Calculated properties

Task: estimate the PBEsol result for Na2MgSn (P6_3/mmc) (+1.5% biaxial strain in the (0001) plane) (remark: without LO-TO splitting).
Answer: ω_max(Γ) 208 cm-1